With BEEF-vdW, we obtain for alpha-Co2Si a spin moment at the Co site of 0.71 μ_B.
Calculations on LuAu2 (I4/mmm, No. 139) with vdW-DF2 yield a ΔE_f of -0.89 eV atom⁻¹.
With revTPSS, we obtain for rock-salt LaN a calculated E_g of 0.00 eV.
Calculations on monoclinic CaSi2O5 with r²SCAN0 yield a bulk elastic modulus of 192 GPa. Measurements on CaSi2O5 (C2/c) find a bulk modulus of 178.2 GPa (titanite structure, A2/a, isothermal, high-pressure phase, K' fixed at 4, high-pressure X-ray diffraction).
With r²SCAN+D4, we obtain for RbCuZrS3 (Cmcm, No. 63) a ΔE_f of -1.49 eV atom⁻¹.
With DFT (PBEsol), we obtain for inverse spinel MgIn2S4 (Imma, No. 74) a polycrystalline shear modulus G of 26.3 GPa, an E_iso of 70.4 GPa and an effective isotropic Poisson ratio of 0.337.
With BEEF-vdW, we obtain for α-BiFeO3 a ΔE_f of -1.26 eV atom⁻¹.
Calculations on rock-salt BaSe (Fm-3m) (on the r2SCAN+rVV10 structure) with QSGW yield a calculated minimum direct energy gap of 4.46 eV. In the lab, it shows a smallest direct gap of 3.66 eV (NaCl type, single crystal, 2 K, direct gap at X point).